Relaxed structures from a DFT study of the etch step (*N)2(*NH)SiF + HF(g) + HF(g) → (*N)(*NH)SiF2 + *NH + HF(g) (HF breaking the Si-N back bond (to *N), with a second HF as the proton's relay) on β-Si3N4(0001) with 6.0 NH2 and 6.0 NH per nm²

They can include metastable forms and reference structures, such as a clean host or a free molecule. Learned potentials proposed many of the starting structures, and made any amorphous part.

A slab (F3H45N68Si45), relaxed in r2SCAN+rVV10 with the first 60 atoms held:
161
Lattice="13.1581 0 0 -6.5791 11.3953 0 0 0 25" pbc="T T F"
H 10.907 0.976 6
H 6.859 1.361 6
H 1.971 1.461 6
H 4.328 4.775 6
H 0.28 5.159 6
H 8.55 5.26 6
H -2.251 8.573 6
H 6.859 8.958 6
H 1.971 9.058 6
H 4.546 1.866 6.36
H -0.657 2.727 6.36
H 9.269 3.005 6.359
H -2.033 5.664 6.36
H 5.922 6.525 6.36
H 2.689 6.803 6.359
H 4.546 9.463 6.36
H -0.657 10.323 6.36
H -3.89 10.602 6.359
N 8.772 0 7.197
Si 10.487 0.212 7.197
Si 7.731 1.379 7.197
Si 1.52 2.207 7.197
N -0.203 2.392 7.197
N 4.609 2.426 7.197
N 8.752 2.779 7.197
N 2.193 3.798 7.197
Si 3.908 4.011 7.197
Si 1.152 5.177 7.197
Si 8.099 6.006 7.197
N -1.97 6.225 7.197
N 6.376 6.191 7.197
N 2.173 6.577 7.197
N -4.386 7.597 7.197
Si -2.672 7.809 7.197
Si 7.731 8.975 7.197
Si 1.52 9.804 7.197
N -0.203 9.989 7.197
N 4.609 10.023 7.197
N -4.406 10.375 7.197
N 4.386 0 8.649
N 10.985 1.02 8.649
N 1.97 1.372 8.649
N 6.783 1.406 8.649
Si 5.059 1.591 8.649
Si -1.152 2.42 8.649
Si 9.251 3.586 8.649
N -2.193 3.799 8.649
N 4.406 4.818 8.649
N 0.203 5.205 8.649
N 8.549 5.171 8.649
Si -1.52 5.389 8.649
Si 5.427 6.218 8.649
Si 2.672 7.384 8.649
N 4.386 7.597 8.649
N -2.173 8.617 8.649
N 1.97 8.969 8.649
N 6.782 9.003 8.649
Si 5.059 9.188 8.649
Si -1.152 10.017 8.649
Si -3.908 11.183 8.649
N 8.775 0 10.129
Si 10.493 0.202 10.103
Si 7.74 1.39 10.102
Si 1.508 2.215 10.089
N -0.218 2.387 10.097
N 4.619 2.415 10.098
N 8.765 2.79 10.095
N 2.193 3.802 10.12
Si 3.914 4.001 10.107
Si 1.158 5.19 10.101
Si 8.087 6.004 10.103
N -1.96 6.21 10.096
N 6.36 6.192 10.101
N 2.178 6.592 10.094
N -4.386 7.599 10.123
Si -2.663 7.795 10.105
Si 7.74 8.984 10.089
Si 1.506 9.805 10.102
N -0.219 9.988 10.097
N 4.615 10.008 10.095
N -4.401 10.389 10.095
N 1.97 1.385 11.535
N 8.55 5.18 11.548
N 6.787 9.015 11.547
Si 5.061 9.175 11.55
Si -3.903 11.205 11.548
N 4.391 0.001 11.648
N 11.001 0.99 11.563
N 6.799 1.411 11.556
Si 5.082 1.587 11.557
Si -1.157 2.4 11.565
Si 9.252 3.603 11.557
N 4.402 4.8 11.564
N 0.217 5.212 11.554
Si -1.503 5.384 11.561
Si 5.417 6.199 11.567
Si 2.66 7.397 11.557
N 4.38 7.591 11.65
N -2.171 8.599 11.559
N 1.954 8.976 11.557
Si -1.164 10 11.56
N -2.184 3.791 11.656
N 4.57 2.458 12.937
N 8.751 2.723 12.93
N 6.435 6.202 12.93
N -2.002 6.254 12.942
N 2.162 6.528 12.94
Si 7.784 8.95 12.943
N -0.166 9.997 12.947
N -4.411 10.339 12.927
Si 10.473 0.225 13.028
Si 7.727 1.362 13.022
Si 1.547 2.231 12.969
N -0.144 2.394 12.954
Si 3.906 4.029 13.042
Si 1.139 5.162 13.021
Si 8.126 5.987 13.03
Si -2.668 7.824 13.034
Si 1.527 9.799 13.024
N 4.563 10.027 12.96
N -4.383 7.591 13.148
N 2.195 3.8 13.16
N 2.192 11.386 13.177
H 9.479 2.724 13.642
H -0.469 3.093 13.623
H -2.424 5.627 13.63
H 2.918 6.485 13.624
H 4.034 9.401 13.576
H 4.348 1.838 13.707
H -3.71 10.365 13.665
H -0.529 10.634 13.653
H 6.022 6.535 13.799
H 5.972 9.76 14.187
F 2.024 1.394 14.253
N 10.92 1.112 14.432
N 6.74 1.305 14.44
N 0.148 5.057 14.425
N 8.725 5.196 14.428
N 2.118 8.976 14.42
N 6.774 9.158 14.446
N 4.281 4.896 14.47
N -2.298 8.705 14.465
H 11.891 1.34 14.582
H 8.377 4.272 14.631
H -0.526 5.786 14.607
H 1.817 8.026 14.582
H 6.185 2.122 14.653
H -1.331 8.87 14.7
H 5.19 5.189 14.793
H 6.419 8.256 14.914
H 7.345 9.627 15.146
H 10.461 0.841 15.29
H 7.232 0.995 15.267
H 3.663 4.737 15.251
H 0.615 4.758 15.269
H 8.709 5.787 15.254
H -2.831 8.394 15.27
H 2.125 9.514 15.275
F 6.171 6.991 15.644
H 7.384 7.172 16.167
F 8.335 7.398 16.438

A slab (FH43N68Si45), relaxed in r2SCAN+rVV10 with the first 60 atoms held:
157
Lattice="13.1581 0 0 -6.5791 11.3953 0 0 0 25" pbc="T T F"
H 10.907 0.976 6
H 6.859 1.361 6
H 1.971 1.461 6
H 4.328 4.775 6
H 0.28 5.159 6
H 8.55 5.26 6
H -2.251 8.573 6
H 6.859 8.958 6
H 1.971 9.058 6
H 4.546 1.866 6.36
H -0.657 2.727 6.36
H 9.269 3.005 6.359
H -2.033 5.664 6.36
H 5.922 6.525 6.36
H 2.689 6.803 6.359
H 4.546 9.463 6.36
H -0.657 10.323 6.36
H -3.89 10.602 6.359
N 8.772 0 7.197
Si 10.487 0.212 7.197
Si 7.731 1.379 7.197
Si 1.52 2.207 7.197
N -0.203 2.392 7.197
N 4.609 2.426 7.197
N 8.752 2.779 7.197
N 2.193 3.798 7.197
Si 3.908 4.011 7.197
Si 1.152 5.177 7.197
Si 8.099 6.006 7.197
N -1.97 6.225 7.197
N 6.376 6.191 7.197
N 2.173 6.577 7.197
N -4.386 7.597 7.197
Si -2.672 7.809 7.197
Si 7.731 8.975 7.197
Si 1.52 9.804 7.197
N -0.203 9.989 7.197
N 4.609 10.023 7.197
N -4.406 10.375 7.197
N 4.386 0 8.649
N 10.985 1.02 8.649
N 1.97 1.372 8.649
N 6.783 1.406 8.649
Si 5.059 1.591 8.649
Si -1.152 2.42 8.649
Si 9.251 3.586 8.649
N -2.193 3.799 8.649
N 4.406 4.818 8.649
N 0.203 5.205 8.649
N 8.549 5.171 8.649
Si -1.52 5.389 8.649
Si 5.427 6.218 8.649
Si 2.672 7.384 8.649
N 4.386 7.597 8.649
N -2.173 8.617 8.649
N 1.97 8.969 8.649
N 6.782 9.003 8.649
Si 5.059 9.188 8.649
Si -1.152 10.017 8.649
Si -3.908 11.183 8.649
N 8.772 0.001 10.13
Si 10.494 0.2 10.103
Si 7.739 1.391 10.102
Si 1.508 2.215 10.089
N -0.218 2.391 10.098
N 4.617 2.414 10.096
N 8.762 2.793 10.096
N 2.193 3.804 10.124
Si 3.914 4.001 10.102
Si 1.158 5.193 10.101
Si 8.085 6.005 10.102
N -1.961 6.211 10.095
N 6.36 6.186 10.095
N 2.18 6.593 10.096
N -4.386 7.595 10.128
Si -2.666 7.797 10.103
Si 7.737 8.983 10.102
Si 1.505 9.805 10.102
N -0.22 9.99 10.096
N 4.617 10.009 10.095
N -4.401 10.389 10.095
N 1.971 1.389 11.536
N 10.99 1.001 11.559
N 6.794 1.419 11.557
Si 5.074 1.584 11.554
Si -1.161 2.403 11.562
Si 9.25 3.602 11.558
N 4.41 4.799 11.558
N 0.215 5.217 11.556
N 8.535 5.175 11.557
Si -1.505 5.388 11.559
Si 5.417 6.206 11.558
Si 2.667 7.403 11.557
N 4.385 7.595 11.649
N -2.173 8.602 11.555
N 1.952 8.975 11.556
N 6.793 9.004 11.553
Si 5.076 9.182 11.556
Si -1.166 10.004 11.557
Si -3.915 11.196 11.556
N 4.384 0 11.651
N -2.187 3.796 11.658
N 4.557 2.454 12.936
N 8.753 2.725 12.939
N 6.421 6.213 12.942
N -2.017 6.26 12.936
N 2.169 6.528 12.94
N -0.158 10.013 12.937
N 4.563 10.048 12.936
N -4.442 10.344 12.93
Si 10.476 0.223 13.022
Si 7.725 1.363 13.018
Si 1.541 2.231 12.967
N -0.148 2.398 12.953
Si 3.896 4.029 13.023
Si 1.14 5.168 13.019
Si 8.119 6.012 13.019
Si -2.686 7.835 13.024
Si 7.717 8.968 13.022
Si 1.536 9.805 13.021
N 8.77 -0.001 13.184
N 2.191 3.802 13.168
N -4.39 7.604 13.18
H 9.508 2.682 13.623
H -0.479 3.089 13.627
H -2.426 5.629 13.624
H 2.921 6.49 13.628
H 6.087 6.899 13.62
H 4.164 9.414 13.627
H -0.517 10.66 13.635
H 4.287 1.824 13.682
H -3.81 10.454 13.716
F 2.027 1.408 14.259
N 10.914 1.124 14.431
N 6.729 1.309 14.435
N 4.329 4.918 14.435
N 0.142 5.077 14.424
N 8.684 5.182 14.426
N -2.238 8.719 14.438
N 6.717 8.883 14.43
N 2.095 8.976 14.431
H 11.896 1.304 14.583
H 6.142 2.111 14.616
H 8.374 4.231 14.565
H 5.303 5.144 14.572
H -0.524 5.818 14.585
H 1.777 8.029 14.577
H -1.255 8.885 14.597
H 6.083 9.657 14.575
H 10.463 0.812 15.28
H 7.231 1.041 15.271
H 3.889 4.603 15.288
H 0.621 4.808 15.272
H 8.627 5.719 15.28
H -2.705 8.422 15.283
H 7.232 8.68 15.276
H 2.054 9.517 15.283

A slab (F3H45N68Si45), relaxed in r2SCAN+rVV10 with the first 60 atoms held:
161
Lattice="13.1581 0 0 -6.5791 11.3953 0 0 0 25" pbc="T T F"
H 10.907 0.976 6
H 6.859 1.361 6
H 1.971 1.461 6
H 4.328 4.775 6
H 0.28 5.159 6
H 8.55 5.26 6
H -2.251 8.573 6
H 6.859 8.958 6
H 1.971 9.058 6
H 4.546 1.866 6.36
H -0.657 2.727 6.36
H 9.269 3.005 6.359
H -2.033 5.664 6.36
H 5.922 6.525 6.36
H 2.689 6.803 6.359
H 4.546 9.463 6.36
H -0.657 10.323 6.36
H -3.89 10.602 6.359
N 8.772 0 7.197
Si 10.487 0.212 7.197
Si 7.731 1.379 7.197
Si 1.52 2.207 7.197
N -0.203 2.392 7.197
N 4.609 2.426 7.197
N 8.752 2.779 7.197
N 2.193 3.798 7.197
Si 3.908 4.011 7.197
Si 1.152 5.177 7.197
Si 8.099 6.006 7.197
N -1.97 6.225 7.197
N 6.376 6.191 7.197
N 2.173 6.577 7.197
N -4.386 7.597 7.197
Si -2.672 7.809 7.197
Si 7.731 8.975 7.197
Si 1.52 9.804 7.197
N -0.203 9.989 7.197
N 4.609 10.023 7.197
N -4.406 10.375 7.197
N 4.386 0 8.649
N 10.985 1.02 8.649
N 1.97 1.372 8.649
N 6.783 1.406 8.649
Si 5.059 1.591 8.649
Si -1.152 2.42 8.649
Si 9.251 3.586 8.649
N -2.193 3.799 8.649
N 4.406 4.818 8.649
N 0.203 5.205 8.649
N 8.549 5.171 8.649
Si -1.52 5.389 8.649
Si 5.427 6.218 8.649
Si 2.672 7.384 8.649
N 4.386 7.597 8.649
N -2.173 8.617 8.649
N 1.97 8.969 8.649
N 6.782 9.003 8.649
Si 5.059 9.188 8.649
Si -1.152 10.017 8.649
Si -3.908 11.183 8.649
N 8.775 -0.001 10.126
Si 10.491 0.197 10.088
Si 7.736 1.39 10.103
Si 1.511 2.215 10.089
N -0.217 2.393 10.098
N 4.612 2.413 10.095
N 8.766 2.789 10.101
N 2.191 3.803 10.122
Si 3.913 4 10.101
Si 1.159 5.193 10.101
Si 8.086 6.005 10.107
N -1.961 6.213 10.093
N 6.359 6.184 10.096
N 2.179 6.594 10.097
N 8.771 7.596 10.122
Si -2.668 7.798 10.102
Si 7.738 8.983 10.102
Si 1.502 9.803 10.104
N -0.221 9.989 10.097
N 4.618 10.01 10.097
N -4.405 10.39 10.095
N 10.997 1.007 11.55
N 1.958 1.386 11.539
N 6.787 1.401 11.547
Si 5.071 1.58 11.553
Si -1.159 2.42 11.556
Si 9.245 3.605 11.566
N 4.399 4.801 11.557
N 0.216 5.215 11.555
N 8.541 5.181 11.561
Si -1.505 5.397 11.559
Si 5.418 6.198 11.561
Si 2.665 7.403 11.561
N -2.177 8.603 11.553
N 1.952 8.976 11.56
N 6.793 9.003 11.552
Si 5.081 9.171 11.552
Si -1.171 10.003 11.559
Si -3.922 11.193 11.56
N -2.187 3.802 11.659
N 4.385 7.591 11.651
N -2.203 11.393 11.651
Si 10.424 0.184 12.938
N 4.553 2.455 12.928
N 8.734 2.72 12.926
N 6.42 6.191 12.942
N -2.008 6.266 12.936
N -0.17 9.999 12.943
N 4.56 10.041 12.939
N -4.46 10.346 12.935
Si 7.698 1.369 13.026
Si 1.543 2.235 12.97
N -0.164 2.407 12.975
Si 3.896 4.027 13.025
Si 1.14 5.18 13.022
Si 8.118 6.002 13.037
N 2.162 6.543 12.95
Si -2.687 7.838 13.026
Si 7.716 8.956 13.024
Si 1.519 9.794 13.031
N 8.754 0 13.145
N 2.185 3.807 13.16
N 8.769 7.599 13.167
H -0.434 3.187 13.587
H -2.421 5.632 13.62
H 2.907 6.512 13.645
H 6.075 6.852 13.637
H 4.112 9.407 13.604
H -0.523 10.647 13.646
H 4.367 1.839 13.71
H -3.83 10.461 13.722
H 9.208 2.933 13.8
H 12.034 1.309 14.246
F 2.005 1.406 14.261
N 6.721 1.271 14.437
N 4.32 4.91 14.441
N 0.135 5.061 14.417
N -2.255 8.72 14.439
N 6.714 8.845 14.425
N 11.084 0.963 14.452
N 8.692 5.234 14.459
N 2.116 9.038 14.458
H 5.297 5.106 14.603
H -0.541 5.791 14.585
H -1.282 8.896 14.633
H 6.059 9.589 14.602
H 6.194 2.095 14.686
H 1.804 8.106 14.687
H 8.463 4.313 14.8
H 10.49 1.749 14.883
H 11.112 0.257 15.186
H 7.252 0.945 15.241
H 8.909 5.848 15.23
H 3.862 4.6 15.287
H 0.605 4.784 15.267
H -2.763 8.478 15.278
H 7.197 8.575 15.271
H 2.105 9.65 15.268
F 9.509 2.562 15.655
H 9.115 1.404 16.16
F 8.887 0.443 16.413

A slab (FH43N68Si45), relaxed in r2SCAN+rVV10 with the first 60 atoms held:
157
Lattice="13.1581 0 0 -6.5791 11.3953 0 0 0 25" pbc="T T F"
H 10.907 0.976 6
H 6.859 1.361 6
H 1.971 1.461 6
H 4.328 4.775 6
H 0.28 5.159 6
H 8.55 5.26 6
H -2.251 8.573 6
H 6.859 8.958 6
H 1.971 9.058 6
H 4.546 1.866 6.36
H -0.657 2.727 6.36
H 9.269 3.005 6.359
H -2.033 5.664 6.36
H 5.922 6.525 6.36
H 2.689 6.803 6.359
H 4.546 9.463 6.36
H -0.657 10.323 6.36
H -3.89 10.602 6.359
N 8.772 0 7.197
Si 10.487 0.212 7.197
Si 7.731 1.379 7.197
Si 1.52 2.207 7.197
N -0.203 2.392 7.197
N 4.609 2.426 7.197
N 8.752 2.779 7.197
N 2.193 3.798 7.197
Si 3.908 4.011 7.197
Si 1.152 5.177 7.197
Si 8.099 6.006 7.197
N -1.97 6.225 7.197
N 6.376 6.191 7.197
N 2.173 6.577 7.197
N -4.386 7.597 7.197
Si -2.672 7.809 7.197
Si 7.731 8.975 7.197
Si 1.52 9.804 7.197
N -0.203 9.989 7.197
N 4.609 10.023 7.197
N -4.406 10.375 7.197
N 4.386 0 8.649
N 10.985 1.02 8.649
N 1.97 1.372 8.649
N 6.783 1.406 8.649
Si 5.059 1.591 8.649
Si -1.152 2.42 8.649
Si 9.251 3.586 8.649
N -2.193 3.799 8.649
N 4.406 4.818 8.649
N 0.203 5.205 8.649
N 8.549 5.171 8.649
Si -1.52 5.389 8.649
Si 5.427 6.218 8.649
Si 2.672 7.384 8.649
N 4.386 7.597 8.649
N -2.173 8.617 8.649
N 1.97 8.969 8.649
N 6.782 9.003 8.649
Si 5.059 9.188 8.649
Si -1.152 10.017 8.649
Si -3.908 11.183 8.649
N 8.773 0 10.13
Si 10.494 0.199 10.103
Si 7.739 1.391 10.102
Si 1.508 2.215 10.089
N -0.218 2.391 10.098
N 4.617 2.414 10.096
N 8.762 2.793 10.096
N 2.193 3.804 10.125
Si 3.914 4.001 10.102
Si 1.158 5.193 10.101
Si 8.085 6.005 10.102
N -1.961 6.211 10.095
N 6.36 6.187 10.095
N 2.18 6.593 10.096
N -4.386 7.595 10.127
Si -2.666 7.797 10.102
Si 7.737 8.984 10.102
Si 1.505 9.805 10.102
N -0.22 9.99 10.096
N 4.617 10.009 10.095
N -4.401 10.389 10.095
N 1.971 1.389 11.536
N 10.991 1 11.559
N 6.795 1.418 11.556
Si 5.075 1.583 11.554
Si -1.161 2.403 11.563
Si 9.249 3.602 11.558
N 4.41 4.8 11.558
N 0.215 5.218 11.556
N 8.535 5.175 11.557
Si -1.506 5.388 11.559
Si 5.417 6.206 11.558
Si 2.667 7.402 11.557
N 4.385 7.595 11.649
N -2.173 8.602 11.555
N 1.952 8.975 11.557
N 6.793 9.004 11.552
Si 5.076 9.182 11.556
Si -1.166 10.004 11.557
Si -3.915 11.196 11.556
N 4.384 0 11.651
N -2.187 3.796 11.658
N 4.559 2.455 12.935
N 8.752 2.726 12.939
N 6.421 6.212 12.942
N -2.018 6.26 12.936
N 2.17 6.528 12.94
N -0.158 10.012 12.936
N 4.563 10.049 12.935
N -4.442 10.344 12.93
Si 10.476 0.223 13.023
Si 7.725 1.363 13.018
Si 1.542 2.231 12.967
N -0.147 2.4 12.953
Si 3.897 4.029 13.023
Si 1.14 5.168 13.019
Si 8.119 6.012 13.019
Si -2.687 7.836 13.024
Si 7.717 8.968 13.022
Si 1.536 9.804 13.021
N 2.192 3.803 13.168
N -4.391 7.604 13.18
N 2.191 11.394 13.185
H 9.508 2.68 13.621
H -0.476 3.094 13.625
H -2.432 5.629 13.622
H 2.922 6.489 13.628
H 6.085 6.897 13.62
H 4.173 9.415 13.631
H -0.518 10.659 13.635
H 4.295 1.826 13.685
H -3.811 10.455 13.716
F 2.027 1.407 14.258
N 10.912 1.127 14.428
N 6.73 1.308 14.436
N 4.329 4.918 14.436
N 0.141 5.076 14.422
N 8.685 5.181 14.425
N -2.238 8.719 14.437
N 6.717 8.884 14.431
N 2.093 8.975 14.431
H 11.893 1.313 14.58
H 6.151 2.113 14.626
H 8.377 4.23 14.563
H 5.303 5.142 14.576
H -0.53 5.815 14.577
H 1.773 8.028 14.575
H -1.255 8.883 14.597
H 6.092 9.662 14.586
H 10.459 0.824 15.279
H 7.231 1.026 15.268
H 3.886 4.604 15.288
H 0.618 4.815 15.273
H 8.63 5.717 15.28
H -2.705 8.423 15.283
H 7.232 8.668 15.274
H 2.047 9.516 15.284

A slab (F3H45N68Si45), relaxed in r2SCAN+rVV10 with the first 60 atoms held:
161
Lattice="13.1581 0 0 -6.5791 11.3953 0 0 0 25" pbc="T T F"
H 10.907 0.976 6
H 6.859 1.361 6
H 1.971 1.461 6
H 4.328 4.775 6
H 0.28 5.159 6
H 8.55 5.26 6
H -2.251 8.573 6
H 6.859 8.958 6
H 1.971 9.058 6
H 4.546 1.866 6.36
H -0.657 2.727 6.36
H 9.269 3.005 6.359
H -2.033 5.664 6.36
H 5.922 6.525 6.36
H 2.689 6.803 6.359
H 4.546 9.463 6.36
H -0.657 10.323 6.36
H -3.89 10.602 6.359
N 8.772 0 7.197
Si 10.487 0.212 7.197
Si 7.731 1.379 7.197
Si 1.52 2.207 7.197
N -0.203 2.392 7.197
N 4.609 2.426 7.197
N 8.752 2.779 7.197
N 2.193 3.798 7.197
Si 3.908 4.011 7.197
Si 1.152 5.177 7.197
Si 8.099 6.006 7.197
N -1.97 6.225 7.197
N 6.376 6.191 7.197
N 2.173 6.577 7.197
N -4.386 7.597 7.197
Si -2.672 7.809 7.197
Si 7.731 8.975 7.197
Si 1.52 9.804 7.197
N -0.203 9.989 7.197
N 4.609 10.023 7.197
N -4.406 10.375 7.197
N 4.386 0 8.649
N 10.985 1.02 8.649
N 1.97 1.372 8.649
N 6.783 1.406 8.649
Si 5.059 1.591 8.649
Si -1.152 2.42 8.649
Si 9.251 3.586 8.649
N -2.193 3.799 8.649
N 4.406 4.818 8.649
N 0.203 5.205 8.649
N 8.549 5.171 8.649
Si -1.52 5.389 8.649
Si 5.427 6.218 8.649
Si 2.672 7.384 8.649
N 4.386 7.597 8.649
N -2.173 8.617 8.649
N 1.97 8.969 8.649
N 6.782 9.003 8.649
Si 5.059 9.188 8.649
Si -1.152 10.017 8.649
Si -3.908 11.183 8.649
N 8.775 0 10.129
Si 10.493 0.202 10.103
Si 7.74 1.39 10.102
Si 1.508 2.215 10.089
N -0.218 2.387 10.097
N 4.62 2.415 10.098
N 8.765 2.79 10.094
N 2.193 3.802 10.12
Si 3.914 4.001 10.107
Si 1.158 5.19 10.101
Si 8.087 6.005 10.103
N -1.96 6.21 10.096
N 6.36 6.192 10.101
N 2.178 6.592 10.094
N -4.386 7.599 10.123
Si -2.662 7.795 10.105
Si 7.74 8.984 10.089
Si 1.506 9.805 10.102
N -0.219 9.988 10.097
N 4.615 10.008 10.095
N -4.401 10.389 10.095
N 1.97 1.385 11.535
N 8.551 5.18 11.548
N 6.787 9.015 11.547
Si 5.061 9.175 11.55
Si -3.903 11.205 11.548
N 4.391 0.001 11.648
N 11.001 0.99 11.564
N 6.799 1.41 11.556
Si 5.082 1.587 11.557
Si -1.157 2.4 11.565
Si 9.252 3.603 11.556
N 4.402 4.8 11.564
N 0.217 5.212 11.554
Si -1.503 5.384 11.561
Si 5.417 6.2 11.567
Si 2.659 7.397 11.558
N 4.38 7.591 11.649
N -2.171 8.599 11.559
N 1.954 8.976 11.557
Si -1.164 10 11.56
N -2.184 3.791 11.656
N 4.571 2.458 12.937
N 8.75 2.723 12.93
N 6.435 6.201 12.93
N -2.001 6.254 12.943
N 2.161 6.528 12.94
Si 7.784 8.949 12.943
N -0.166 9.997 12.947
N -4.412 10.339 12.927
Si 10.473 0.225 13.028
Si 7.727 1.361 13.022
Si 1.548 2.231 12.969
N -0.144 2.393 12.954
Si 3.906 4.03 13.042
Si 1.139 5.162 13.022
Si 8.126 5.987 13.03
Si -2.668 7.824 13.034
Si 1.527 9.799 13.024
N 4.564 10.027 12.96
N -4.383 7.591 13.146
N 2.195 3.8 13.16
N 2.192 11.386 13.177
H 9.477 2.727 13.643
H -0.471 3.091 13.624
H -2.421 5.628 13.631
H 2.916 6.487 13.625
H 4.035 9.401 13.576
H 4.349 1.838 13.707
H -3.711 10.365 13.665
H -0.529 10.633 13.653
H 6.023 6.534 13.799
H 5.967 9.751 14.185
F 2.024 1.395 14.253
N 10.918 1.112 14.433
N 6.74 1.304 14.44
N 0.149 5.057 14.427
N 8.726 5.196 14.427
N 2.118 8.976 14.421
N 6.774 9.155 14.445
N 4.28 4.897 14.47
N -2.302 8.705 14.466
H 11.888 1.337 14.588
H 8.374 4.274 14.633
H -0.523 5.786 14.613
H 1.815 8.028 14.585
H 6.186 2.122 14.653
H -1.336 8.87 14.704
H 5.189 5.193 14.794
H 6.426 8.251 14.915
H 7.341 9.63 15.145
H 10.453 0.845 15.289
H 7.232 0.994 15.267
H 3.663 4.732 15.251
H 0.616 4.752 15.269
H 8.712 5.788 15.253
H -2.837 8.393 15.27
H 2.121 9.517 15.274
F 6.181 6.987 15.646
H 7.396 7.172 16.17
F 8.345 7.401 16.44

A slab (FH43N68Si45), relaxed in r2SCAN+rVV10 with the first 60 atoms held:
157
Lattice="13.1581 0 0 -6.5791 11.3953 0 0 0 25" pbc="T T F"
H 10.907 0.976 6
H 6.859 1.361 6
H 1.971 1.461 6
H 4.328 4.775 6
H 0.28 5.159 6
H 8.55 5.26 6
H -2.251 8.573 6
H 6.859 8.958 6
H 1.971 9.058 6
H 4.546 1.866 6.36
H -0.657 2.727 6.36
H 9.269 3.005 6.359
H -2.033 5.664 6.36
H 5.922 6.525 6.36
H 2.689 6.803 6.359
H 4.546 9.463 6.36
H -0.657 10.323 6.36
H -3.89 10.602 6.359
N 8.772 0 7.197
Si 10.487 0.212 7.197
Si 7.731 1.379 7.197
Si 1.52 2.207 7.197
N -0.203 2.392 7.197
N 4.609 2.426 7.197
N 8.752 2.779 7.197
N 2.193 3.798 7.197
Si 3.908 4.011 7.197
Si 1.152 5.177 7.197
Si 8.099 6.006 7.197
N -1.97 6.225 7.197
N 6.376 6.191 7.197
N 2.173 6.577 7.197
N -4.386 7.597 7.197
Si -2.672 7.809 7.197
Si 7.731 8.975 7.197
Si 1.52 9.804 7.197
N -0.203 9.989 7.197
N 4.609 10.023 7.197
N -4.406 10.375 7.197
N 4.386 0 8.649
N 10.985 1.02 8.649
N 1.97 1.372 8.649
N 6.783 1.406 8.649
Si 5.059 1.591 8.649
Si -1.152 2.42 8.649
Si 9.251 3.586 8.649
N -2.193 3.799 8.649
N 4.406 4.818 8.649
N 0.203 5.205 8.649
N 8.549 5.171 8.649
Si -1.52 5.389 8.649
Si 5.427 6.218 8.649
Si 2.672 7.384 8.649
N 4.386 7.597 8.649
N -2.173 8.617 8.649
N 1.97 8.969 8.649
N 6.782 9.003 8.649
Si 5.059 9.188 8.649
Si -1.152 10.017 8.649
Si -3.908 11.183 8.649
N 8.772 0.001 10.13
Si 10.494 0.2 10.103
Si 7.739 1.391 10.102
Si 1.508 2.215 10.089
N -0.218 2.391 10.098
N 4.617 2.414 10.096
N 8.762 2.793 10.096
N 2.193 3.804 10.124
Si 3.914 4.001 10.102
Si 1.158 5.193 10.101
Si 8.085 6.005 10.102
N -1.961 6.211 10.095
N 6.36 6.186 10.095
N 2.18 6.593 10.096
N -4.386 7.595 10.128
Si -2.666 7.797 10.103
Si 7.737 8.983 10.102
Si 1.505 9.805 10.102
N -0.22 9.99 10.096
N 4.617 10.009 10.095
N -4.401 10.388 10.095
N 1.971 1.389 11.536
N 10.99 1.001 11.559
N 6.794 1.419 11.557
Si 5.074 1.584 11.554
Si -1.161 2.403 11.562
Si 9.25 3.602 11.558
N 4.41 4.799 11.559
N 0.215 5.217 11.556
N 8.535 5.175 11.557
Si -1.505 5.388 11.559
Si 5.417 6.206 11.559
Si 2.667 7.403 11.557
N 4.385 7.595 11.649
N -2.173 8.602 11.555
N 1.952 8.975 11.556
N 6.793 9.004 11.553
Si 5.076 9.182 11.555
Si -1.166 10.004 11.557
Si -3.915 11.196 11.556
N 4.384 0 11.651
N -2.187 3.796 11.658
N 4.557 2.454 12.936
N 8.753 2.725 12.939
N 6.421 6.213 12.942
N -2.017 6.26 12.936
N 2.17 6.528 12.94
N -0.158 10.013 12.937
N 4.563 10.048 12.936
N -4.442 10.344 12.93
Si 10.476 0.223 13.022
Si 7.725 1.363 13.018
Si 1.541 2.231 12.967
N -0.148 2.398 12.953
Si 3.896 4.029 13.023
Si 1.14 5.168 13.019
Si 8.119 6.012 13.019
Si -2.686 7.835 13.024
Si 7.717 8.968 13.022
Si 1.536 9.805 13.021
N 8.77 -0.001 13.184
N 2.191 3.802 13.168
N -4.39 7.604 13.18
H 9.508 2.682 13.623
H -0.479 3.089 13.627
H -2.426 5.629 13.624
H 2.921 6.49 13.628
H 6.087 6.899 13.62
H 4.164 9.414 13.627
H -0.517 10.66 13.635
H 4.287 1.824 13.682
H -3.81 10.454 13.716
F 2.027 1.408 14.259
N 10.914 1.124 14.431
N 6.729 1.309 14.435
N 4.329 4.918 14.435
N 0.142 5.077 14.424
N 8.684 5.182 14.426
N -2.238 8.719 14.438
N 6.717 8.883 14.43
N 2.095 8.976 14.431
H 11.896 1.304 14.583
H 6.142 2.111 14.615
H 8.374 4.231 14.565
H 5.303 5.144 14.572
H -0.524 5.818 14.585
H 1.777 8.029 14.577
H -1.255 8.885 14.597
H 6.083 9.657 14.575
H 10.463 0.812 15.28
H 7.231 1.041 15.271
H 3.889 4.603 15.288
H 0.621 4.808 15.272
H 8.626 5.719 15.28
H -2.705 8.422 15.283
H 7.232 8.681 15.277
H 2.054 9.517 15.283
